compound	symmetry	case	functional	result
tetragonal TiNb$_{5}$W$_{2}$Al$_{4}$	I4mm	shear strain of +3.6% between the [110] and [001] directions	r²SCAN+SOC	mean density of states in a window of roughly ±0.4 eV centred on E$_{F}$ 0.667 states/eV per atom; strain energy 4.649 meV per atom; tangential stress 2.528 GPa
orthorhombic Pt$_{2}$Co$_{5}$NiGe$_{4}$	Fmm2	-	DFT-LDA	mean density of states in a window of roughly ±0.4 eV centred on E$_{F}$ 1.083 states/eV per atom; spin polarization ratio near the Fermi energy -46.63 %; largest local spin magnetic moment μ$_{spin}$ 0.899 μB
tetragonal Ir$_{3}$Ge	I4/mcm	-	HSE06 hybrid DFT	mean density of states in a window of roughly ±0.4 eV centred on E$_{F}$ 0.407 states/eV per atom; shear modulus (VRH average) 138.4 GPa; E$_{Hill}$ 363.2 GPa; single-crystal elastic constant C11 502.2 GPa; single-crystal elastic constant C12 228.5 GPa; single-crystal elastic constant C13 226.7 GPa
monoclinic Ga$_{2}$Se$_{2}$Te	C2/m	-	r2SCAN meta-GGA	mean density of states in a window of roughly ±0.4 eV centred on E$_{F}$ 0.434 states/eV per atom
ScNbSe4	P2/c	-	DFT (PBEsol)	mean density of states in a window of roughly ±0.4 eV centred on E$_{F}$ 0.333 states/eV per atom; shear modulus (VRH average) 33.60 GPa; E$_{Hill}$ 83.89 GPa; ν (Hill average) 0.248; v$_{L}$ (polycrystal) 4.290 km s⁻¹; transverse elastic wave velocity in the polycrystal 2.482 km s⁻¹
tetragonal TaMnIr$_{2}$	P4/mmm	-	DFT (PBEsol)	mean density of states in a window of roughly ±0.4 eV centred on E$_{F}$ 0.749 states/eV per atom; spin polarization ratio near the Fermi energy -30.58 %; largest local spin magnetic moment μ$_{spin}$ 2.062 μB
monoclinic TiV$_{3}$Mo$_{2}$Ru$_{2}$N$_{4}$	C2	-	TPSS	mean density of states in a window of roughly ±0.4 eV centred on E$_{F}$ 0.669 states/eV per atom
orthorhombic Ti$_{2}$Ta$_{2}$Mn	Fmmm	-	DFT (PBEsol)	mean density of states in a window of roughly ±0.4 eV centred on E$_{F}$ 1.058 states/eV per atom; maximum phonon frequency at Γ (simulation cell) 309.1 1/cm
ZrTaSn2S4Se4	C2/m	-	EV93	mean density of states in a window of roughly ±0.4 eV centred on E$_{F}$ 0.235 states/eV per atom
triclinic PbWS$_{4}$	P1	-	r²SCAN+rVV10	mean density of states in a window of roughly ±0.4 eV centred on E$_{F}$ 0.445 states/eV per atom; maximum phonon frequency at Γ (simulation cell) 385.3 1/cm
Ca2PtNiN	P4/mmm	-	MS-PBEl	mean density of states in a window of roughly ±0.4 eV centred on E$_{F}$ 0.378 states/eV per atom
cubic NiSi$_{2}$	Fm$\bar{3}$m	-	r²SCAN+rVV10	mean density of states in a window of roughly ±0.4 eV centred on E$_{F}$ 0.267 states/eV per atom